PET-OMAD-S+D3(BJ) (machine-learned potential) predicts that ZnYPS (space group R-3m) has a ΔE_f of -1.24 eV per atom.
rVV10 gives HgCa2I4 (space group R-3m) a computed minimum vertical band gap of 3.165 eV.
PBE0 predicts that Cu2AgFrTeSe (space group Cm) (superlattice with a 1 + 1 repeat) has a computed band gap E_g of 3.02 eV.
WC predicts that Cu2PtIr (space group P4mm) has a DOS within ~0.2 eV of E_F of 0.999 states/eV per atom and a Fermi-surface average of v_F of 3.183 10⁵ m/s.
r²SCAN+D4 gives ZnSiN2 (zinc silicon nitride) (space group R3m) an electron effective mass of 0.26 m₀.
DFT-PBEsol gives PtRhCuAl3 (space group Pmm2) (on the lattice of PtAgCuAl3) a DOS within ~0.2 eV of E_F of 0.480 states/eV per atom, an isotropically averaged Drude plasma energy of 4.828 eV and a ρ_0λ averaged over transport directions of 12.49 10⁻¹⁶ Ω m².
DFT-PBEsol gives Al7CuCa2 (space group P4mm) (remark: without LO-TO splitting) a highest-frequency Γ mode without LO–TO splitting of 404 cm-1.
DFT-PBEsol predicts that Cu2CdSnSe2S2 (space group Fmm2) has a bulk elastic modulus of 68 GPa.
DFT-HSE06 predicts that MnZrCa2O6 (space group Fm-3m) (same cell size and shape as Sr2ZrMnO6) (remark: without LO-TO splitting) has a highest-frequency Γ mode without LO–TO splitting of 848 cm-1.
SevenNet-0 (machine-learned potential) gives TaRu5Si4 (space group P4/mmm) (-1.5% biaxial strain in the (110) plane) (remark: without LO-TO splitting) a highest-frequency Γ mode without LO–TO splitting of 362 cm-1.
MACE-MPA-0 (machine-learned potential) predicts that Mg3BN3 (magnesium boron nitride) (space group P4/mmm) has a Voigt–Reuss–Hill shear modulus of 50.18 GPa, a Young's modulus (Voigt–Reuss–Hill average) of 127.3 GPa, a total-energy difference E − E_P63/mmc of 67.59 meV per atom, a ν_VRH of 0.269, a longitudinal sound velocity v_l (polycrystalline) of 7.612 km/s and a transverse elastic wave velocity in the polycrystal of 4.282 km/s.
DFT-HSE06 gives HfSeH2 (space group Pmn21) (+1% uniaxial strain along [100]) a computed band gap E_g of 0.60 eV.
DFT-r2SCAN predicts that Ga3BP4 (space group R3m) (uniaxially strained by +2% along [0001]) (remark: doubtful) has a static relative permittivity of 11.2.
DFT-PBEsol gives Ru2Nb2CN (space group Pm) a lowest zone-center optical phonon frequency (negative if imaginary) of 114.3 cm-1, an EPC constant λ of 0.709 and an electron mean free path (EMFP) at room temperature of 2.042 nm.
PET-OMat-S (machine-learned potential) predicts that TiCaK2S4 (space group P2/m) has a mean atomic volume of 24.0 Å^3/atom.
MACE-MPA-0 (machine-learned potential) predicts that HfSe2 (space group Pbca) has a mean atomic volume of 22.7 Å^3/atom.
LAK gives Al4Hf3B2 (space group R32) a DOS within ~0.4 eV of E_F of 0.129 states/eV per atom.
DFT-HSE06 predicts that HgMg2STe2 (space group Imm2) has a computed band gap E_g of 1.76 eV.
HISS gives GaCoRuTi (space group F-43m) (at a pressure of 2 GPa) (remark: without LO-TO splitting) a highest-frequency Γ mode without LO–TO splitting of 292 cm-1.
PET-OMat-S (machine-learned potential) predicts that Pb5S4Se (space group C2/m) has a ΔE_f of -0.55 eV per atom.
DFT (LDA) predicts that AlGaIn2As4 (space group Amm2) (remark: doubtful: it includes the strain energy of another functional's geometry) has a ΔE_f of -0.28 eV per atom.
HSE03+SOC gives Ru3VB (space group Pm-3m) a DOS within ~0.2 eV of E_F of 0.383 states/eV per atom.
DFT-PBEsol predicts that CuTi5 (space group Cmmm) has a longitudinal sound velocity v_l (polycrystalline) of 5.498 km/s, a transverse elastic wave velocity in the polycrystal of 2.377 km/s and a Debye temperature (elastic) of 319.9 K.
TM gives SnHgAsSb (space group I2_12_12_1) a DOS within ~0.2 eV of E_F of 0.069 states/eV per atom.
DFT-r2SCAN gives AlNbO4 (aluminum niobate) (space group P2_12_12) an electron effective mass of 1.35 m₀.
r²SCAN+rVV10 gives SnGe3S4 (space group P3m1) (remark: doubtful: it relaxed to a cell whose proportions differ from the given one's by over 8%) a lowest zone-center optical phonon frequency (negative if imaginary) of 71.16 cm-1.
SCAN+rVV10 predicts that Al3As3Si3SeS2 (space group P31m) has an electron effective mass of 0.50 m₀.
DFT-r2SCAN predicts that CaAu3Al2 (space group P6/mmm) (remark: doubtful) has a DOS within ~0.4 eV of E_F of 0.388 states/eV per atom.
DFT-r2SCAN gives diamond (carbon) an orientation-averaged phonon thermal conductivity at room temperature of 2332 W/m-K and a lattice thermal conductivity (κ_xx + κ_yy + κ_zz)/3 at room temperature with one isotope per element of 3325 W/m-K. When it is measured, the thermal conductivity is 2000 W/(m K) (diamond, 293 K).
DFT-PBEsol gives Ga5BP6 (space group Pmm2) an electron effective mass of 0.56 m₀.
DFT-PBEsol predicts that NiTiGe (space group Pnma) ((001) plane strained biaxially by +0.75%) has an elastic strain energy of 1.413 meV per atom and a direction-averaged in-plane stress σ_ip (positive for tension) of 2.206 GPa.
DFT-PBEsol predicts that Hf2ZrZn3Al6 (space group C2/m) has a longitudinal sound velocity v_l (polycrystalline) of 5.735 km/s, a transverse elastic wave velocity in the polycrystal of 3.493 km/s and a Debye temperature (elastic) of 453.5 K.